Simulation summary

r²SCAN gives MoTa2Nb4 (space group C2/m) (at 6 GPa) a distance from tantalum to the furthest atom in its first coordination sphere of 3.320 Å and a relative change in volume ΔV/V0 of -2.881 %.
r²SCAN gives ordered CaNiSi0.75Ge0.25 (space group #146) (+1.5% (0001) biaxial strain) an εzz (z normal to the (0001) plane) of -1.232 %.
r²SCAN gives CuCs2Te2 (space group #12) (keeping the Cs2PdTe2 lattice) a N(E) within ~0.2 eV of EF of 0.434 states/eV per atom.
PET-MAD-S 1.6 (machine-learned potential) predicts that ordered Cd0.25Hg0.75S0.75Se0.25 (space group #38) (remark: without LO-TO splitting) has a highest optical phonon frequency at Γ of 275 1/cm.
r²SCAN gives ZrCaSiGeO7 (space group #1) (-1.6% (001) biaxial strain) a strain energy Es of 4.992 meV atom⁻¹ and an average in-plane stress (σxx + σyy)/2 (tensile > 0) of -3.586 GPa.
HSE gives RbSeO4F (space group #2) a computed minimum direct band gap of 5.314 eV.
PBEsol+DMFT predicts that NiOBr (space group #59) has a largest long-lived d-shell local moment in the paramagnetic state of 0.863 Bohr magnetons, an instantaneous d-shell moment (maximum over sites) of 1.479 Bohr magnetons and a quasiparticle mass renormalisation of 3.022.
r²SCAN gives ordered AlAs0.8P0.2 (space group #82) a vt (polycrystal) of 3.668 km s⁻¹ and a ΘD (elastic) of 430.6 K.